| formula | space group | method | result |
|---|---|---|---|
| orthorhombic Sr2Ni5Cu5 | Pmmm | r²SCAN | states at the Fermi level per eV per atom of its element (Sr 4d) 0.22; states at the Fermi level per eV per atom of its element (Ni 3d) 0.93; states at the Fermi level per eV per atom of its element (Cu 3d) 0.13 |
| orthorhombic Mg2CoZn | Imm2 | r²SCAN | states at the Fermi level per eV per atom of its element (Co 3d) 0.49; states at the Fermi level per eV per atom of its element (Zn 3d) 0.006 |
| NaNp2F8 | P-1 | r²SCAN+U | states at the Fermi level per eV per atom of its element (Np 6d) 0.021; states at the Fermi level per eV per atom of its element (Np 5f) 3.67; states at the Fermi level per eV per atom of its element (F 2p) 0.054 |
| tetragonal ScMn4P2 | P4_2/mnm | r²SCAN | states at the Fermi level per eV per atom of its element (Sc 3d) 0.51; states at the Fermi level per eV per atom of its element (Mn 3d) 0.66; states at the Fermi level per eV per atom of its element (P 3p) 0.088 |
| orthorhombic Zr3As2P | Immm | r²SCAN | states at the Fermi level per eV per atom of its element (Zr 4d) 0.76; states at the Fermi level per eV per atom of its element (As 4s) 0.012; states at the Fermi level per eV per atom of its element (As 4p) 0.14; states at the Fermi level per eV per atom of its element (P 3p) 0.079 |
| monoclinic MnPd4Al | C2/m | r²SCAN | states at the Fermi level per eV per atom of its element (Mn 3d) 0.19; states at the Fermi level per eV per atom of its element (Pd 4d) 0.20; states at the Fermi level per eV per atom of its element (Al 3p) 0.33 |
| hexagonal La3Pd13B2 | P6/mmm | r²SCAN | states at the Fermi level per eV per atom of its element (La 5d) 0.30; states at the Fermi level per eV per atom of its element (La 4f) 0.036; states at the Fermi level per eV per atom of its element (Pd 4d) 0.19; states at the Fermi level per eV per atom of its element (B 2p) 0.31 |
| orthorhombic HfNb | Imma | r²SCAN | states at the Fermi level per eV per atom of its element (Hf 5d) 1.24; states at the Fermi level per eV per atom of its element (Nb 4d) 1.09 |
| In3SnO6 | R-3 | r²SCAN | states at the Fermi level per eV per atom of its element (In 5s) 0.082; states at the Fermi level per eV per atom of its element (In 5p) 0.043; states at the Fermi level per eV per atom of its element (Sn 5s) 0.051; states at the Fermi level per eV per atom of its element (Sn 5p) 0.026; states at the Fermi level per eV per atom of its element (O 2p) 0.045 |
| orthorhombic VRh6Ga5 | Cmmm | r²SCAN | states at the Fermi level per eV per atom of its element (V 3d) 0.72; states at the Fermi level per eV per atom of its element (Rh 4d) 0.37; states at the Fermi level per eV per atom of its element (Ga 4s) 0.014; states at the Fermi level per eV per atom of its element (Ga 4p) 0.13 |
| hexagonal Pr2Co12P7 | P-6 | r²SCAN | states at the Fermi level per eV per atom of its element (Pr 5d) 0.37; states at the Fermi level per eV per atom of its element (Co 3d) 0.46; states at the Fermi level per eV per atom of its element (P 3p) 0.21 |
| monoclinic EuV(PO4)2 | C2/m | r²SCAN+U | states at the Fermi level per eV per atom of its element (Eu 5d) 0.014; states at the Fermi level per eV per atom of its element (Eu 4f) 4.74; states at the Fermi level per eV per atom of its element (V 3d) 2.54; states at the Fermi level per eV per atom of its element (P 3p) 0.017; states at the Fermi level per eV per atom of its element (O 2p) 0.11 |